1. gas-phase reaction Mo(N(CH3)2)4 + SiH3OH → Mo(N(CH3)2)3(OSiH3) + HN(CH3)2, second reactant: a molecular model of a lone silanol, in its smallest model; surface modeled: silica: transition-state theory with Eckart tunneling on PBE0-D3(BJ)//ωB97X-D3(BJ) (remark: not checked against measurements; overstated, as the saddle lies below the reactants) log10(k∞/cm³ molecule⁻¹ s⁻¹) at 100 °C -13.2, log10(k∞/cm³ molecule⁻¹ s⁻¹) at 200 °C -13.6, log10(k∞/cm³ molecule⁻¹ s⁻¹) at 300 °C -13.7, log10(k∞/cm³ molecule⁻¹ s⁻¹) at 400 °C -13.9
2. gas-phase abstraction TaH3Cp2 + H → TaH2Cp2 + H2: transition-state theory with Eckart tunneling on ωB97M-V//ωB97X-D3(BJ) (remark: not checked against measurements; strong spin-orbit coupling is left out) log10(k∞/cm³ molecule⁻¹ s⁻¹) at 100 °C -10.5, log10(k∞/cm³ molecule⁻¹ s⁻¹) at 200 °C -10.4, log10(k∞/cm³ molecule⁻¹ s⁻¹) at 300 °C -10.3, log10(k∞/cm³ molecule⁻¹ s⁻¹) at 400 °C -10.2
3. the gas-phase protolysis SiH4 + HI → SiH3I + H2: transition-state theory with Eckart tunneling on r²SCAN-D4//ωB97X-D3(BJ) (remark: the same calculation in ωB97M-V missed its lab check on rates) log10(k∞/cm³ molecule⁻¹ s⁻¹) at 100 °C -31.4, log10(k∞/cm³ molecule⁻¹ s⁻¹) at 200 °C -27.2, log10(k∞/cm³ molecule⁻¹ s⁻¹) at 300 °C -24.5, log10(k∞/cm³ molecule⁻¹ s⁻¹) at 400 °C -22.5
4. gas-phase reaction Al(CH3)3 + Si(OOH)(OSiH3)3 → Al(OOSi(OSiH3)3)(CH3)2 + CH4, second reactant: a molecular model of a hydroperoxide; surface modeled: silica: transition-state theory with Eckart tunneling on r²SCAN-D4//ωB97X-D3(BJ) (remark: not checked against measurements; another of the model's groups binds in the highest saddle, which may lie too low; overstated, as the saddle lies below the reactants) log10(k∞/cm³ molecule⁻¹ s⁻¹) at 100 °C -9.6, log10(k∞/cm³ molecule⁻¹ s⁻¹) at 200 °C -10.6, log10(k∞/cm³ molecule⁻¹ s⁻¹) at 300 °C -11.6, log10(k∞/cm³ molecule⁻¹ s⁻¹) at 400 °C -12.2
5. gas-phase reaction MoOF4 + HOSiH2OSiH2OH → Mo(OSiH2OSiH2OH)(OH)F4, second reactant: a molecular model of a pair of neighbouring silanols; surface modeled: silica: transition-state theory with Eckart tunneling on PW6B95-D3(BJ)//ωB97X-D3(BJ) (ωB97X-V for some structures) (remark: not checked against measurements; a proton relay through the neighboring OH wasn't searched, and can be far lower) log10(k∞/cm³ molecule⁻¹ s⁻¹) at 100 °C -26.3, log10(k∞/cm³ molecule⁻¹ s⁻¹) at 200 °C -24.1, log10(k∞/cm³ molecule⁻¹ s⁻¹) at 300 °C -22.7, log10(k∞/cm³ molecule⁻¹ s⁻¹) at 400 °C -21.6
6. vapor-phase ligand metathesis of CuCl with SiH₂Cl₂ giving CuH and SiHCl₃: transition-state theory with Eckart tunneling on r²SCAN-D4//ωB97X-D3(BJ) (remark: not checked against measurements) log10(k∞/cm³ molecule⁻¹ s⁻¹) at 100 °C -12.3, log10(k∞/cm³ molecule⁻¹ s⁻¹) at 200 °C -11.8, log10(k∞/cm³ molecule⁻¹ s⁻¹) at 300 °C -11.5, log10(k∞/cm³ molecule⁻¹ s⁻¹) at 400 °C -11.5
7. gas-phase reaction Si(CH3)3(OCH3) + cyclo[NHSiH2NHSiH2] → Si(CH3)3(cyclo[NSiH2NHSiH2]) + CH3OH, second reactant: a molecular model of a silazane ring of two Si; surface modeled: silicon nitride: transition-state theory with Eckart tunneling on ωB97M-V//ωB97X-D3(BJ) (remark: not checked against measurements; a structure keeps a stray imaginary mode) log10(k∞/cm³ molecule⁻¹ s⁻¹) at 100 °C -36.4, log10(k∞/cm³ molecule⁻¹ s⁻¹) at 200 °C -32.1, log10(k∞/cm³ molecule⁻¹ s⁻¹) at 300 °C -29.2, log10(k∞/cm³ molecule⁻¹ s⁻¹) at 400 °C -27.1
8. gas-phase reaction CH3C(O)OH + cyclo[OSiH2OSiH2] → CH3C(O)OSiH2OSiH2OH, second reactant: a molecular model of a siloxane ring of two Si; surface modeled: silica: transition-state theory with Eckart tunneling on r²SCAN-D4//ωB97X-D3(BJ) (remark: not checked against measurements; overstated, as the saddle lies below the reactants) log10(k∞/cm³ molecule⁻¹ s⁻¹) at 100 °C -9.8, log10(k∞/cm³ molecule⁻¹ s⁻¹) at 200 °C -10.7, log10(k∞/cm³ molecule⁻¹ s⁻¹) at 300 °C -11.3, log10(k∞/cm³ molecule⁻¹ s⁻¹) at 400 °C -11.8
9. gas-phase reaction MoOF4 + SiCl(OSiH3)3 → MoOClF3 + SiF(OSiH3)3, second reactant: a molecular model of a chloride; surface modeled: silica: transition-state theory with Eckart tunneling on PBE0-D3(BJ)//ωB97X-D3(BJ) (remark: not checked against measurements) log10(k∞/cm³ molecule⁻¹ s⁻¹) at 100 °C -25.9, log10(k∞/cm³ molecule⁻¹ s⁻¹) at 200 °C -23.9, log10(k∞/cm³ molecule⁻¹ s⁻¹) at 300 °C -22.5, log10(k∞/cm³ molecule⁻¹ s⁻¹) at 400 °C -21.5
10. addition reaction WOCl₄ + BCl₃ → W(BCl₂O)Cl₅ in the gas phase: transition-state theory with Eckart tunneling on CCSD(T)//ωB97X-D3(BJ) (remark: not checked against measurements; may be far slower at low pressure; its basis overbinds saddles with such heavy atoms, so the barrier is probably too low) log10(k∞/cm³ molecule⁻¹ s⁻¹) at 100 °C -21.9, log10(k∞/cm³ molecule⁻¹ s⁻¹) at 200 °C -20.4, log10(k∞/cm³ molecule⁻¹ s⁻¹) at 300 °C -19.5, log10(k∞/cm³ molecule⁻¹ s⁻¹) at 400 °C -18.7
11. the gas-phase reaction Si(OCH3)3(CH2CH2CH3) + Si(OH)(CH3)(OSiH3)2 → Si(CH3)(OSiH3)2(OSi(OCH3)2(CH2CH2CH3)) + CH3OH, second reactant: a molecular model of a silanol beside a methyl; surface modeled: a low-k organosilicate: transition-state theory with Eckart tunneling on r²SCAN-D4//ωB97X-D3(BJ) (remark: not checked against measurements) log10(k∞/cm³ molecule⁻¹ s⁻¹) at 100 °C -25.9, log10(k∞/cm³ molecule⁻¹ s⁻¹) at 200 °C -24.4, log10(k∞/cm³ molecule⁻¹ s⁻¹) at 300 °C -23.3, log10(k∞/cm³ molecule⁻¹ s⁻¹) at 400 °C -22.5
12. the gas-phase protolysis Ni(CH2CHCH2)Cp + N2H4 → Ni(NH2NH)Cp + CH3CHCH2: transition-state theory with Eckart tunneling on PBE0-D3(BJ)//ωB97X-D3(BJ) (remark: the same calculation in ωB97M-V missed its lab check on rates) log10(k∞/cm³ molecule⁻¹ s⁻¹) at 100 °C -22.4, log10(k∞/cm³ molecule⁻¹ s⁻¹) at 200 °C -20.7, log10(k∞/cm³ molecule⁻¹ s⁻¹) at 300 °C -19.6, log10(k∞/cm³ molecule⁻¹ s⁻¹) at 400 °C -18.7
13. the gas-phase protolysis WCl6 + HCOOH → W(HCOO)Cl5 + HCl: transition-state theory with Eckart tunneling on ωB97M-V//ωB97X-D3(BJ) (remark: this method missed its lab check on rates; part of the path wasn't followed, so the barrier may be higher) log10(k∞/cm³ molecule⁻¹ s⁻¹) at 100 °C -26.1, log10(k∞/cm³ molecule⁻¹ s⁻¹) at 200 °C -23.6, log10(k∞/cm³ molecule⁻¹ s⁻¹) at 300 °C -21.9, log10(k∞/cm³ molecule⁻¹ s⁻¹) at 400 °C -20.7
14. gas-phase ligand exchange NiCp2 + AlCl3 → NiCpCl + AlCpCl2: transition-state theory with Eckart tunneling on PW6B95-D3(BJ)//ωB97X-D3(BJ) (remark: not checked against measurements; in ωB97M-V at 300 °C it's limited by the products' separation, so only an upper bound; overstated, as the saddle lies below the reactants) log10(k∞/cm³ molecule⁻¹ s⁻¹) at 100 °C -15.5, log10(k∞/cm³ molecule⁻¹ s⁻¹) at 200 °C -13.9, log10(k∞/cm³ molecule⁻¹ s⁻¹) at 300 °C -13.0, log10(k∞/cm³ molecule⁻¹ s⁻¹) at 400 °C -12.7
15. vapor-phase ligand metathesis of BBr₃ with Zn(C₂H₅)₂ giving BBr₂CH₂CH₃ and Zn(C₂H₅)Br: transition-state theory with Eckart tunneling on PW6B95-D3(BJ)//ωB97X-D3(BJ) (remark: not checked against measurements) log10(k∞/cm³ molecule⁻¹ s⁻¹) at 100 °C -16.2, log10(k∞/cm³ molecule⁻¹ s⁻¹) at 200 °C -16.1, log10(k∞/cm³ molecule⁻¹ s⁻¹) at 300 °C -16.0, log10(k∞/cm³ molecule⁻¹ s⁻¹) at 400 °C -15.9
16. vapor-phase conversion of BBr₃ and CH₃ into BBr₂ and CH₃Br by an abstraction mechanism: transition-state theory with Eckart tunneling on ωB97M-V//ωB97X-D3(BJ) log10(k∞/cm³ molecule⁻¹ s⁻¹) at 100 °C -29.2, log10(k∞/cm³ molecule⁻¹ s⁻¹) at 200 °C -25.7, log10(k∞/cm³ molecule⁻¹ s⁻¹) at 300 °C -23.5, log10(k∞/cm³ molecule⁻¹ s⁻¹) at 400 °C -21.9
17. gas-phase protolysis CoCp(CO)2 + HI → CoI(CO)2 + CpH: transition-state theory with Eckart tunneling on PBE0-D3(BJ)//ωB97X-D3(BJ) (remark: the same calculation in ωB97M-V missed its lab check on rates; needs a change of spin, so may be far slower) log10 k (k in cm³ molecule⁻¹ s⁻¹, 100 °C, triplet path, high-pressure limit) -19.3, log10 k (k in cm³ molecule⁻¹ s⁻¹, 200 °C, triplet path, high-pressure limit) -17.8, log10 k (k in cm³ molecule⁻¹ s⁻¹, 300 °C, triplet path, high-pressure limit) -16.8, log10 k (k in cm³ molecule⁻¹ s⁻¹, 400 °C, triplet path, high-pressure limit) -16.1
18. the gas-phase addition Nb((CH3)3CN)(N(CH3)2)3 + SiH4 → Nb((CH3)3CNH)(N(CH3)2)3(SiH3): transition-state theory with Eckart tunneling on PW6B95-D3(BJ)//ωB97X-D3(BJ) (remark: not checked against measurements; may be far slower at low pressure) log10(k∞/cm³ molecule⁻¹ s⁻¹) at 100 °C -29.7, log10(k∞/cm³ molecule⁻¹ s⁻¹) at 200 °C -26.2, log10(k∞/cm³ molecule⁻¹ s⁻¹) at 300 °C -23.9, log10(k∞/cm³ molecule⁻¹ s⁻¹) at 400 °C -22.2
19. oxidative addition reaction Rh(CH₂CHCH₂)(CO)₂ + HI → RhH(CH₂CHCH₂)I(CO)₂ in the gas phase: transition-state theory with Eckart tunneling on CCSD(T)//ωB97X-D3(BJ) (remark: the same calculation in ωB97M-V missed its lab check on rates; part of the path wasn't followed, so the barrier may be higher; overstated, as the saddle lies below the reactants; may be far slower at low pressure; its basis overbinds saddles with such heavy atoms, so the barrier is probably too low) log10(k∞/cm³ molecule⁻¹ s⁻¹) at 100 °C -12.5, log10(k∞/cm³ molecule⁻¹ s⁻¹) at 200 °C -12.7, log10(k∞/cm³ molecule⁻¹ s⁻¹) at 300 °C -12.9, log10(k∞/cm³ molecule⁻¹ s⁻¹) at 400 °C -12.9
20. vapor-phase conversion of BCl₃ and SiCl₃ into BCl₂ and SiCl₄ by an abstraction mechanism: transition-state theory with Eckart tunneling on CCSD(T)//ωB97X-D3(BJ) (remark: this method's rates of abstraction were about tenfold off measurements) log10(k∞/cm³ molecule⁻¹ s⁻¹) at 100 °C -24.0, log10(k∞/cm³ molecule⁻¹ s⁻¹) at 200 °C -22.1, log10(k∞/cm³ molecule⁻¹ s⁻¹) at 300 °C -20.7, log10(k∞/cm³ molecule⁻¹ s⁻¹) at 400 °C -19.8
21. the gas-phase silylation SiH2Cl2 + Si2H6 → SiH3SiH2Cl + SiH3Cl: transition-state theory with Eckart tunneling on PBE0-D3(BJ)//ωB97X-D3(BJ) (remark: not checked against measurements) log10(k∞/cm³ molecule⁻¹ s⁻¹) at 100 °C -43.8, log10(k∞/cm³ molecule⁻¹ s⁻¹) at 200 °C -37.6, log10(k∞/cm³ molecule⁻¹ s⁻¹) at 300 °C -33.5, log10(k∞/cm³ molecule⁻¹ s⁻¹) at 400 °C -30.6
22. oxidative addition reaction PtCl₂(CO)₂ + H₂O → PtH(OH)Cl₂(CO)₂ in the gas phase: transition-state theory with Eckart tunneling on PBE0-D3(BJ)//ωB97X-D3(BJ) (remark: the same calculation in ωB97M-V missed its lab check on rates; may be far slower at low pressure) log10(k∞/cm³ molecule⁻¹ s⁻¹) at 100 °C -50.1, log10(k∞/cm³ molecule⁻¹ s⁻¹) at 200 °C -42.4, log10(k∞/cm³ molecule⁻¹ s⁻¹) at 300 °C -37.3, log10(k∞/cm³ molecule⁻¹ s⁻¹) at 400 °C -33.7
23. gas-phase oxidative addition CoCp(CO) + H2 → CoH2Cp(CO): transition-state theory with Eckart tunneling on PBE0-D3(BJ)//ωB97X-D3(BJ) (remark: the same calculation in ωB97M-V missed its lab check on rates; needs a change of spin, so may be far slower; overstated, as the saddle lies below the reactants; may be far slower at low pressure; a path in another spin may be far faster) log10 k (k in cm³ molecule⁻¹ s⁻¹, 100 °C, singlet path, high-pressure limit) -11.8, log10 k (k in cm³ molecule⁻¹ s⁻¹, 200 °C, singlet path, high-pressure limit) -12.1, log10 k (k in cm³ molecule⁻¹ s⁻¹, 300 °C, singlet path, high-pressure limit) -12.3, log10 k (k in cm³ molecule⁻¹ s⁻¹, 400 °C, singlet path, high-pressure limit) -12.4
24. the gas-phase reaction CoCp(CO) + Si(OH)(CH3)(OSiH3)2 → CoH(OSi(CH3)(OSiH3)2)Cp(CO), second reactant: a molecular model of a silanol beside a methyl; surface modeled: a low-k organosilicate: transition-state theory with Eckart tunneling on ωB97M-V//ωB97X-D3(BJ) (remark: not checked against measurements; needs a change of spin, so may be far slower) log10 k (k in cm³ molecule⁻¹ s⁻¹, 100 °C, singlet path, high-pressure limit) -29.3, log10 k (k in cm³ molecule⁻¹ s⁻¹, 200 °C, singlet path, high-pressure limit) -26.9, log10 k (k in cm³ molecule⁻¹ s⁻¹, 300 °C, singlet path, high-pressure limit) -25.4, log10 k (k in cm³ molecule⁻¹ s⁻¹, 400 °C, singlet path, high-pressure limit) -24.2
25. the gas-phase ligand exchange InCp + Al(CH3)3 → In(CH3) + Al(CH3)2Cp: transition-state theory with Eckart tunneling on r²SCAN-D4//ωB97X-D3(BJ) (remark: not checked against measurements; a lower saddle may exist) log10(k∞/cm³ molecule⁻¹ s⁻¹) at 100 °C -27.7, log10(k∞/cm³ molecule⁻¹ s⁻¹) at 200 °C -24.9, log10(k∞/cm³ molecule⁻¹ s⁻¹) at 300 °C -23.0, log10(k∞/cm³ molecule⁻¹ s⁻¹) at 400 °C -21.6
26. the gas-phase protolysis BCl3 + HI → BCl2I + HCl: transition-state theory with Eckart tunneling on CCSD(T)//ωB97X-D3(BJ) (remark: the same calculation in ωB97M-V missed its lab check on rates; its basis overbinds saddles with such heavy atoms, so the barrier is probably too low) log10(k∞/cm³ molecule⁻¹ s⁻¹) at 100 °C -27.8, log10(k∞/cm³ molecule⁻¹ s⁻¹) at 200 °C -24.6, log10(k∞/cm³ molecule⁻¹ s⁻¹) at 300 °C -22.4, log10(k∞/cm³ molecule⁻¹ s⁻¹) at 400 °C -20.9
27. gas-phase reaction Rh(acac)(COD) + H₂ → RhH₂(acac)(COD), acac: acetylacetonate, cod: 1,5-cyclooctadiene: transition-state theory with Eckart tunneling on ωB97M-V//ωB97X-D3(BJ) (remark: this method missed its lab check on rates; may be far slower at low pressure) log10(k∞/cm³ molecule⁻¹ s⁻¹) at 100 °C -23.1, log10(k∞/cm³ molecule⁻¹ s⁻¹) at 200 °C -20.8, log10(k∞/cm³ molecule⁻¹ s⁻¹) at 300 °C -19.2, log10(k∞/cm³ molecule⁻¹ s⁻¹) at 400 °C -18.1
28. the gas-phase addition OsO4 + Si2H6 → OsO2(SiH3O)2: transition-state theory with Eckart tunneling on PBE0-D3(BJ)//ωB97X-D3(BJ) (remark: not checked against measurements; may be far slower at low pressure) log10(k∞/cm³ molecule⁻¹ s⁻¹) at 100 °C -23.1, log10(k∞/cm³ molecule⁻¹ s⁻¹) at 200 °C -21.1, log10(k∞/cm³ molecule⁻¹ s⁻¹) at 300 °C -19.8, log10(k∞/cm³ molecule⁻¹ s⁻¹) at 400 °C -18.8
29. vapor-phase ligand metathesis of Si(CH₃)₄ with AlCl₃ giving SiCl(CH₃)₃ and Al(CH₃)Cl₂: transition-state theory with Eckart tunneling on CCSD(T)//ωB97X-D3(BJ) (remark: not checked against measurements) log10(k∞/cm³ molecule⁻¹ s⁻¹) at 100 °C -31.4, log10(k∞/cm³ molecule⁻¹ s⁻¹) at 200 °C -27.8, log10(k∞/cm³ molecule⁻¹ s⁻¹) at 300 °C -25.5, log10(k∞/cm³ molecule⁻¹ s⁻¹) at 400 °C -23.8
30. reaction of ZrCl₄ with SiH₄ to form Zr(SiH₃)Cl₃ and HCl in the gas phase: transition-state theory with Eckart tunneling on r²SCAN-D4//ωB97X-D3(BJ) (remark: not checked against measurements) log10(k∞/cm³ molecule⁻¹ s⁻¹) at 100 °C -38.5, log10(k∞/cm³ molecule⁻¹ s⁻¹) at 200 °C -32.9, log10(k∞/cm³ molecule⁻¹ s⁻¹) at 300 °C -29.2, log10(k∞/cm³ molecule⁻¹ s⁻¹) at 400 °C -26.5
31. oxidative addition reaction Mo(CO)₅ + Si₂H₆ → Mo(SiH₃)₂(CO)₅ in the gas phase: transition-state theory with Eckart tunneling on ωB97M-V//ωB97X-D3(BJ) (ωB97X-V for some structures) (remark: this method missed its lab check on rates; overstated, as the saddle lies below the reactants; may be far slower at low pressure) log10(k∞/cm³ molecule⁻¹ s⁻¹) at 100 °C -12.4, log10(k∞/cm³ molecule⁻¹ s⁻¹) at 200 °C -12.8, log10(k∞/cm³ molecule⁻¹ s⁻¹) at 300 °C -13.0, log10(k∞/cm³ molecule⁻¹ s⁻¹) at 400 °C -13.1
32. gas-phase abstraction Ru(chd)(CO)3 + CH3 → Ru(cyclo[CH2CHCHCHCHCH])(CO)3 + CH4, chd: 1,3-cyclohexadiene: transition-state theory with Eckart tunneling on ωB97M-V//ωB97X-D3(BJ) (remark: not checked against measurements) log10(k∞/cm³ molecule⁻¹ s⁻¹) at 100 °C -17.2, log10(k∞/cm³ molecule⁻¹ s⁻¹) at 200 °C -16.4, log10(k∞/cm³ molecule⁻¹ s⁻¹) at 300 °C -15.8, log10(k∞/cm³ molecule⁻¹ s⁻¹) at 400 °C -15.4